Computed values

With GAM, we obtain for the (10$\bar{1}$1) surface of bismuth (Bi) [P6$_{3}$/mmc] (thickness t = 7.7 Å) a specific surface energy of 0.38 J/m2. As measured, Bi (phase not stated) has a mean surface energy of 0.5 J/m² (513 K).
Calculations on the (101) surface of manganese aluminum (MnAl) [P4/mmm] (thickness t = 10.7 Å) with HSE06 (remark: doubtful: it includes the strain energy of another functional's geometry) yield a specific surface energy of 1.25 J/m2.